First-principles data

[r²SCAN] amorphous Ga-Zn oxide (Ga:Zn = 1:2), O atom (bonded to 4 Zn; 2.80 Å from the defect) at an O vacancy holding one H (charge +1; as H on metal; the missing O was bonded to 1 Ga and 3 Zn; nearest metals Ga at 1.9 Å, Zn at 2.0 Å, Zn at 2.5 Å, Zn at 2.6 Å and Zn at 3.5 Å) (remark: such values missed their lab check; a learned potential made the glass): C_Q(¹⁷O) = -1.79 MHz, asymmetry parameter η of the electric field gradient tensor = 0.35
[r²SCAN] non-crystalline In–Ga–Zn oxide with [In]:[Ga]:[Zn] = 1:4:1, O atom (bonded to 3 Ga; 3.17 Å from the defect) at an O vacancy holding two H (charge +2; as one H on metal and a hydroxyl; the missing O was bonded to 2 Ga and 1 Zn; nearest metals Ga at 1.9 Å, Ga at 2.2 Å, Zn at 2.6 Å, Ga at 3.0 Å and Ga at 3.6 Å) (remark: such values missed their lab check; a learned potential made the glass): C_Q(¹⁷O) = 4.69 MHz, asymmetry parameter η of the electric field gradient tensor = 0.35
[r²SCAN] amorphous In-Ga oxide (In:Ga = 1:2), O atom (neighbours Ga at 1.95 Å (which has 5 O), Ga at 1.99 Å (6 O), In at 2.13 Å (6 O), Ga at 2.34 Å (5 O); 2.4 Å from the defect) at interstitial H (charge -1; as H on metal; nearest metals Ga at 1.7 Å, Ga at 1.9 Å, In at 3.3 Å, Ga at 3.4 Å and Ga at 3.4 Å) (remark: such values missed their lab check; a learned potential made the glass; usually not the lowest form at this charge): C_Q(¹⁷O) = 1.69 MHz, asymmetry parameter η of the electric field gradient tensor = 0.56
[r²SCAN] amorphous Ga2O3, O atom (neighbours Ga at 1.75 Å (which has 4 O), Ga at 1.80 Å (4 O); 2.48 Å from the defect) at an O vacancy holding two H (charge 0; as two H on metals; the missing O was bonded to 3 Ga; nearest metals Ga at 1.9 Å, Ga at 2.2 Å, Ga at 2.6 Å, Ga at 2.7 Å and Ga at 2.9 Å) (remark: such values missed their lab check; a learned potential made the glass): C_Q(¹⁷O) = -6.61 MHz, asymmetry parameter η of the electric field gradient tensor = 0.74
[r2SCAN with semicore states] non-crystalline In–Ga–Zn oxide with [In]:[Ga]:[Zn] = 2:1:3, O atom (bonded to 1 In and 2 Ga at 1.82 to 2.15 Å), quenched sample no. 6, free of defects (remark: such values missed their lab check; a learned potential made the glass; the sign means little, as η is near 1): C_Q(¹⁷O) = 4.60 MHz
[LAK on r2SCAN geometries] non-crystalline In–Ga–Zn oxide with [In]:[Ga]:[Zn] = 5:1:3, O atom (bonded to 2 In and 2 Zn; 3.34 Å from the defect) at an O vacancy with one H 3.0 Å away (charge -1; as H on metal; the missing O was bonded to 1 Ga and 2 Zn; the metals nearest to the vacant site are Ga at 1.6 Å, Zn at 1.7 Å, Zn at 2.0 Å, Zn at 3.0 Å and Zn at 3.2 Å) (remark: such values missed their lab check; a learned potential made the glass; it may ionize in a larger cell; metals trap two of the electrons, and in HSE06 such forms are almost never as stable as charge +1; the sign means little, as η is near 1): C_Q(¹⁷O) = -1.54 MHz
[HSE06 on r2SCAN geometries] amorphous InGaO_x (In/Ga = 1/5), O atom (bonded to 2 Ga; 3.18 Å from the defect) at an O vacancy (charge 0; the missing O was bonded to 1 In and 2 Ga; nearest metals Ga at 1.3 Å, Ga at 1.8 Å, In at 2.4 Å, Ga at 3.3 Å and Ga at 3.6 Å) (remark: such values missed their lab check; a learned potential made the glass): C_Q(¹⁷O) = -5.62 MHz
[HSE06 on r2SCAN geometries] amorphous InZnO_x (In/Zn = 2/1), O atom (bonded to 3 In and 1 Zn; 3.21 Å from the defect) at an O vacancy holding one H (charge -1; as H on metal; the missing O was bonded to 2 In and 2 Zn; nearest metals Zn at 2.1 Å, Zn at 2.2 Å, In at 2.5 Å, In at 2.5 Å and In at 3.2 Å) (remark: such values missed their lab check; a learned potential made the glass; the structure isn't a minimum in HSE06; it may ionize in a larger cell; metals trap two of the electrons, and in HSE06 such forms are almost never as stable as charge +1; includes a lasting rearrangement of the glass): C_Q(¹⁷O) = 2.80 MHz